compound; symmetry; system; theory; remark; result
hydroxylated α-cristobalite SiO2(101) (single silanols, 4.9 OH/nm²); -; band of the bend of OH bonded to La (one mode per cell) at the reacting site after the step La-O-H* + HfCl4 → La-O-HfCl3* + HCl (earlier: LaCp3 binds at O-H and loses Cp as CpH, then H2O replaces the grafted group's Cp with OH, releasing CpH (twice)), 1.6 nm² surface cell; r2SCAN+rVV10; "the product may have lower forms; less sure, as it couples to atoms that were held"; contrib. of named motion to band 69 %
Zn substituting for Si at the (011) twin boundary in C54 TiSi2; -; one solute atom per 1.13 nm², with a the shortest axis and c the longest; r2SCAN; "not checked against measurements; the fracture surfaces are metastable"; "change in ideal work of separation per segregant atom, Rice-Wang thermodynamic model, segregant at its most favourable site on either fracture surface (negative if embrittling) -0.92 eV; Δ(2γ_int), solute at its most stable site on either fracture surface -0.13 J/m^2; segregation energy at the free surface for the solute in its preferred site on either fracture surface, zero at a substitutional site in bulk TiSi2 (negative = segregates) -1.12 eV"
zinc-blende CdTe; F-43m; F on Te's site next to a vacancy of Cd, charge +1, Cs symmetry, further mode above the host's phonon bands: the only one, largest on a Te with 1 Te and 2 Cd as neighbours; r2SCAN; the structure may be metastable in r2SCAN; wave number within the harmonic approximation 163 1/cm
gaseous Al(NEtMe)2; -; name: bis(ethylmethylamido)aluminium; G0W0@ωB97X-D3(BJ)//ωB97X-D3(BJ); not checked against measurements; "negative of the energy of occupied level 13 relative to vacuum, counted from the highest, degenerate levels grouped 15.9 eV; negative of the energy of occupied level 14 relative to vacuum, counted from the highest, degenerate levels grouped 16.6 eV; negative of the energy of occupied level 15 relative to vacuum, counted from the highest, degenerate levels grouped 19.3 eV; negative of the energy of occupied level 16 relative to vacuum, counted from the highest, degenerate levels grouped 21.6 eV; negative of the energy of occupied level 17 relative to vacuum, counted from the highest, degenerate levels grouped 23.7 eV; negative of the energy of occupied level 18 relative to vacuum, counted from the highest, degenerate levels grouped 27.1 eV"
atomic Si adsorbed on Co/Si-terminated CoSi2(110); -; -; optB88-vdW//rev-vdW-DF2; the same calculation in rev-vdW-DF2 missed its lab check; reaction energy of formation from gaseous SiH4 and gaseous H2 -0.13 eV
bare Ag(111); -; ordered monolayer of the phosphonic acid C11H26NO3P (R-PO(OH)2 → RPO3H* + ½ H2, R = 11-aminoundecyl), 3.47 molecules per nm², 1 per cell; optB88-vdW on rev-vdW-DF2 geometries; "this kind of calculation missed its lab check; such changes were mostly too negative; noisy by about 0.05 eV"; overlayer-induced change in work function ΔW -1.16 eV
monoclinic HfO2; P21/c; Lu on Hf's site next to Lu on Hf's site, net spin 1 μB at charge +1 and 0 μB at charge 0; r2SCAN; "one charge would lose its carrier to a band; such energies were too low in their lab check"; vertical luminescence energy for conduction-band electron capture, initial defect charge +1 3.83 eV
clean Si(001)-2×1, with its top layer of As; -; neutral Al atom on Si's site, 2.36 nm² cell; HSE06-D3(BJ)//r2SCAN+rVV10; "r2SCAN+rVV10 missed its lab check; includes a rearrangement of the surface; its electronic state is in doubt"; energy change on moving the atom from the ninth to the third layer, beneath a dimer row 0.10 eV
reaction Co(iPr-amd)2(g) + CH3OH(g) → Co(s) + 2 HiPr-amd(g) + HCHO(g); -; HiPr-amd: N,N'-diisopropylacetamidine, iPr-amd: N,N'-diisopropylacetamidinate; r2SCAN+rVV10//rev-vdW-DF2; this method missed its lab check, putting depositions too far uphill; "electronic energy change of the reaction, ΔE -0.04 eV; ΔG_rxn (200 °C, each gas at 1 bar) -1.04 eV; ΔG_rxn (300 °C, each gas at 1 bar) -1.23 eV; ΔG_rxn (400 °C, each gas at 1 bar) -1.42 eV"
amorphous 5:1:3 indium-gallium-zinc oxide; -; "Zn atom (neighbours O at 1.93, 1.96, 2.02 and 2.07 Å; nearest metal Zn at 3.00 Å; 3.52 Å from the defect) at interstitial H (charge +1; as a hydroxyl; nearest metals Zn at 2.4 Å, Ga at 2.4 Å, In at 2.4 Å, In at 2.5 Å and Zn at 2.6 Å)"; r2SCAN ΔSCF; "not checked against measurements; a learned potential made the glass; without the cell's charged background, about 0.2 eV higher per unit of positive charge"; Zn 2p binding energy relative to the average for zinc in the defect-free film 0.21 eV
the gas-phase dissociation AsCl2(hmds) → AsCl2 + hmds; -; hmds: bis(trimethylsilyl)amido; PBE0-D3(BJ)//ωB97X-D3(BJ); not checked against measurements; bond dissociation energy D_0 3.12 eV
(111)-oriented Si surface capped with H atoms; -; reaction SnCl2(g) + H* → SnHCl2* (insertion in a surface bond) at a surface Si atom, cell area 1.15 nm²; transition-state theory on HSE06-D3(BJ)//r2SCAN+rVV10 with a CCSD(T) cluster correction; not checked against measurements; "log10 reaction rate (s⁻¹ per free site, from the gas, 1 Torr, 400 °C) -6.7; log10 reaction rate (s⁻¹ per free site, from the gas, 1 Torr, 600 °C) -4.8; log10 reaction rate (s⁻¹ per free site, from the gas, 1 Torr, 800 °C) -3.6; log10 reaction rate (s⁻¹ per free site, from the gas, 1 Torr, 1000 °C) -2.7; log10 of the rate constant (s⁻¹) for reaction from the adsorbed state at 400 °C 0.8; log10 of the rate constant (s⁻¹) for reaction from the adsorbed state at 600 °C 3.4"